Computed values

Compound & Symmetry & System & Method & Remark & Result \\
\hline
Ca$_{2}$Co$_{2}$SiN & No. 71 & under biaxial strain of -1.5% in the (010) plane, other dimensions fixed & MS1 & - & N(E) within ~0.2 eV of E$_{F}$ 0.466 states/eV per atom \\
Mg$_{4}$RuZn$_{3}$ & No. 123 & - & DFT-PBEsol & - & N(E) within ~0.2 eV of E$_{F}$ 0.426 states/eV per atom \\
SrCaCu$_{2}$As$_{2}$ & No. 164 & +1.5% [0001] uniaxial strain, lateral dimensions fixed & rMS-RPBEl & - & N(E) within ~0.2 eV of E$_{F}$ 0.112 states/eV per atom \\
ReFeGe & P63/mmc & on the lattice of MnFeGe & rSCAN & - & N(E) within ~0.2 eV of E$_{F}$ 0.795 states/eV per atom; spin polarisation near the Fermi level -45.08 %; maximum local spin moment 2.302 μ_B \\
LaZrAgN & Cmcm & -1% biaxial strain in the (100) plane & r2SCAN-L & - & N(E) within ~0.2 eV of E$_{F}$ 0.606 states/eV per atom \\
Hf$_{2}$Ag & No. 65 & - & DFT-r2SCAN & - & N(E) within ~0.2 eV of E$_{F}$ 1.183 states/eV per atom; polycrystalline shear modulus in the Voigt-Reuss-Hill approximation 30.20 GPa; Hill Young's modulus E$_{H}$ 83.30 GPa; ν$_{VRH}$ 0.379; speed of sound (longitudinal, polycrystalline) 3.479 km s⁻¹; S-wave velocity of the polycrystalline material 1.535 km s⁻¹ \\
VCrPt$_{6}$ & No. 123 & (001) plane strained biaxially by -1.5% & DFT-PBEsol & - & N(E) within ~0.2 eV of E$_{F}$ 0.930 states/eV per atom; spin polarisation near the Fermi level 55.31 %; maximum local spin moment 2.946 μ_B; energy relative to the unstrained structure 8.313 meV atom⁻¹; average of the two in-plane principal stresses (tension taken as positive) -6.416 GPa \\
YCrRh$_{6}$ & No. 123 & lattice fixed to that of YCrPt$_{6}$ & DFT-r2SCAN & - & N(E) within ~0.2 eV of E$_{F}$ 1.057 states/eV per atom; spin polarisation near the Fermi level 22.47 %; maximum local spin moment 2.911 μ_B \\
Re$_{3}$S$_{4}$Te$_{2}$ & No. 156 & - & SCAN+rVV10 & - & N(E) within ~0.2 eV of E$_{F}$ 0.718 states/eV per atom \\
Hf$_{2}$Zr$_{6}$ON & No. 225 & uniaxially strained by +0.5% along [110] & TM & - & N(E) within ~0.2 eV of E$_{F}$ 0.803 states/eV per atom \\
Mo$_{4}$V & No. 87 & - & DFT-PBEsol & - & N(E) within ~0.2 eV of E$_{F}$ 0.520 states/eV per atom \\
2H-niobium diselenide & No. 194 & - & GFN1-xTB (tight binding) & doubtful: a label or description may not fit the structure that was computed & N(E) within ~0.2 eV of E$_{F}$ 1.514 states/eV per atom \\